DFT results

With r²SCAN, we obtain for KVO2(HPO4) (space group Pbca) a field gradient Vzz (P) of -3.36 ×10²¹ V/m² and a field gradient's asymmetry (P) of 0.17.
Calculations on K2NaLiS2 (space group Ibam) with r²SCAN yield a distance to the next valence band of 0.00 eV.
With r2SCAN+rVV10, we obtain for YCl4 (space group C2/m) a bulk over shear modulus of 2.80, a longitudinal sound speed of 2.48 km/s, a transverse sound speed of 1.22 km/s, a mean sound speed of 1.37 km/s, a Debye temperature of 126 K and a minimum lattice thermal conductivity of 0.26 W/(m K).
Calculations on the 99Ru Mössbauer resonance in CaLa2Ru (space group R3m) with r²SCAN yield an isomer shift against Ru metal (Ru) of 0.33 mm/s, a quadrupole coupling (Ru) of -0.19 mm/s, a field gradient Vzz (Ru) of -2.46 ×10²¹ V/m² and a field gradient's asymmetry (Ru) of 0.00.